Be on Ga's site next to interstitial Li in zinc-blende GaAs [F-43m] (charge 0, C3v symmetry) was studied in r²SCAN (remark: may depend on the cell's size and k-points), where its bond length Be-As (the shortest at the defect) equals 2.241 Å, its bond length Li-Be (at the defect) equals 2.421 Å and its net spin moment equals 0 μB.